DFT results

| Crystal | System | Method | Remark | Result |
|---|---|---|---|---|
| hydroxylated α-quartz SiO2(0001) with 9.7 geminal silanols per nm² | etch step (*O)Si(OH)3 + HCOOH(g) → *OH + Si(OCHO)(OH)3(g) (HCOOH breaking the last Si-O back bond; once the site has reacted with 1 H2O), 1.44 nm² cell | transition-state theory on ωB97M-V//r²SCAN+rVV10 with a CCSD(T) cluster correction | r2SCAN+rVV10 missed its lab check on barriers | log10 of the gas-surface reaction rate per open site in s⁻¹ at 1 Torr and 25 °C, gas phase as the initial state -26.5; log10 of the gas-surface reaction rate per open site in s⁻¹ at 1 Torr and 250 °C, gas phase as the initial state -15.3; log10 of the gas-surface reaction rate per open site in s⁻¹ at 1 Torr and 600 °C, gas phase as the initial state -9.2; log10 of the rate constant (s⁻¹) from the adsorbed state at 25 °C -25.6; log10 of the rate constant (s⁻¹) from the adsorbed state at 250 °C -9.9; log10 of the rate constant (s⁻¹) from the adsorbed state at 600 °C -1.5 |
| Si(100)-(2×1):H with one H on each dimer atom | etch step (*Si)2(*SiH)SiH + H2O(g) → (*Si)2(*SiH)Si(OH) + H2(g) (H2O replacing H), 1.18 nm² cell | transition-state theory on HSE06-D3(BJ)//r²SCAN+rVV10 | r2SCAN+rVV10 missed its lab check on barriers | log10 of the gas-surface reaction rate per open site in s⁻¹ at 1 Torr and 25 °C, gas phase as the initial state -20.6; log10 of the gas-surface reaction rate per open site in s⁻¹ at 1 Torr and 250 °C, gas phase as the initial state -10.5; log10 of the gas-surface reaction rate per open site in s⁻¹ at 1 Torr and 600 °C, gas phase as the initial state -5.1; log10 of the rate constant (s⁻¹) from the adsorbed state at 25 °C -14.5; log10 of the rate constant (s⁻¹) from the adsorbed state at 250 °C -3.3 |
| (100)-(2×1) Si0.5Ge0.5 with one H on each dimer atom | etch step (*Si)2(*SiH)GeH + H2O(g) → (*Si)2GeH(OH) + *SiH2 (H2O breaking the Ge-Si dimer bond), at a site where one Ge atom starts bonded to H at 1.54, Si at 2.40, Si at 2.41, Si at 2.44 Å, 1.22 nm² cell | transition-state theory on r²SCAN+rVV10 | this method missed its lab check on barriers; one random arrangement of the alloy | log10 of the gas-surface reaction rate per open site in s⁻¹ at 1 Torr and 25 °C, gas phase as the initial state -20.1; log10 of the gas-surface reaction rate per open site in s⁻¹ at 1 Torr and 250 °C, gas phase as the initial state -10.2; log10 of the gas-surface reaction rate per open site in s⁻¹ at 1 Torr and 600 °C, gas phase as the initial state -4.8; log10 of the rate constant (s⁻¹) from the adsorbed state at 25 °C -14.5; log10 of the rate constant (s⁻¹) from the adsorbed state at 250 °C -3.2 |
| H-covered Ge(111) | reaction SiCl4(g) + H* → SiCl3* + HCl(g) (exchange with a surface group; the two bonds swap partners) at a surface Ge atom, 1.25 nm² cell | transition-state theory on RPBE//r²SCAN+rVV10 | not checked against measurements | common logarithm of the barrier-crossing frequency per free site, in s⁻¹, from the gas at 1 Torr and 300 °C -22.1; common logarithm of the barrier-crossing frequency per free site, in s⁻¹, from the gas at 1 Torr and 400 °C -18.4; common logarithm of the barrier-crossing frequency per free site, in s⁻¹, from the gas at 1 Torr and 500 °C -15.6 |